Calculated properties

With PBE, we obtain for KFeAs (P4/nmm) a density of 3.36 g/cm³, an energy above competing phases of 25 meV/atom, a cohesive energy of 3.20 eV/atom and a states at Fermi level of 0.72 per eV per atom. Calculations on TaRe<sub>3</sub> (Fm-3m) with r2SCAN yield a shear modulus of 137 GPa and a Young's modulus of 361 GPa. With PBE, we obtain for KPt<sub>4</sub>Ga<sub>8</sub> (I4/m) a calculated band gap of 0.0 eV. Calculations on La<sub>5</sub>Fe<sub>3</sub>O<sub>12</sub> (P1) with PBE yield a largest atomic moment of 3.65 μB, a magnetisation of 0.21 T and a lead of parallel spins over the best other order of -157 meV per magnetic atom. Calculations on HfCoP (Pnma) with r2SCAN yield a density of 11.10 g/cm³, a cohesive energy of 5.92 eV/atom and a states at Fermi level of 0.11 per eV per atom. Calculations on ScTi<sub>2</sub>Fe<sub>2</sub>Al<sub>3</sub> (P4mm) with PBE yield a magnetic moment of 0.0 μB per atom. With r2SCAN, we obtain for Ca<sub>13</sub>Ni<sub>2</sub>Zn<sub>3</sub> (Immm) (spin polarisation off) a formation energy of -0.1 eV per atom. Calculations on Co<sub>2</sub>F<sub>5</sub> (C2) with r2SCAN+U (remark: the magnetic order is undecided) yield a largest atomic moment of 3.08 μB, a magnetisation of 0.54 T and a lead of parallel spins over the best other order of -28 meV per magnetic atom. With r2SCAN+U, we obtain for CoVAs<sub>2</sub>O<sub>6</sub> (P4<sub>1</sub>22) a magnetic moment of 0.0 μB per atom. With HSE06, we obtain for CaCuOF (P4/nmm) a calculated band gap of 1.5 eV. Calculations on CoFe<sub>4</sub>GaO<sub>8</sub> (R3m) with r2SCAN+U yield a density of 5.31 g/cm³ and an energy above competing phases of 34 meV/atom. Calculations on NH<sub>4</sub>PCl<sub>4</sub> (P1) with r2SCAN+D4 yield a volume of 18 Å³ per atom.